Within HISS, Mg2Pb3S3Se2 (R-3m) is found to have a volume of 23.9 Å³/atom.
Within DFT-PBEsol, rhombohedral BaPdHgGa (R3m, rhombohedral) is found to have a density of states within about 0.2 eV of the Fermi level of 0.553 states/eV per atom and a mean Fermi velocity of 5.294 10⁵ m/s.